Computed values

Q: What does r²SCAN give for orthorhombic TaNbO5 (Cmcm) (remark: doubtful)?
A: The harmonic average of the effective mass of holes over crystal directions is 1.482 m₀.

Task: estimate the optB88-vdW result for rhombohedral Zn5SSe2Te2 (R3m).
Answer: computed direct gap E_g,dir 0.252 eV

Q: What does rev-vdW-DF2 give for RuO4 (P-43n) (-2.4% biaxial strain in the (111) plane)?
A: The computed energy gap is 2.3 eV.

Q: What does PBEsol give for rhombohedral FePd (R-3m) (no spin)?
A: The V/N is 12 Å^3/atom.

Task: estimate the rSCAN result for orthorhombic Ga2B2N3Sb (Amm2) (remark: doubtful).
Answer: DOS within ~0.2 eV of E_F 0.063 states/eV per atom

Q: What does PBEsol give for tetragonal WGe2 (I4/mmm)?
A: The lowest optical-branch frequency at the BZ center (negative for an imaginary mode) is 172.2 cm^-1.

Task: estimate the PBE result for monoclinic Ta3WC2N2 (Cm).
Answer: E_form -0.7 eV per atom

Task: estimate the PBEsol result for Sc2O2Se (I4/mmm) (at 6 GPa).
Answer: unit cell dimension a 3.537 angstrom, lattice parameter c 10.99 angstrom, mass density 4.854 g/cm^3, average nearest-neighbor distance 2.242 angstrom, minimum distance from Sc to its nearest neighbors 2.043 angstrom and d_max from Sc to its first coordination shell 2.043 angstrom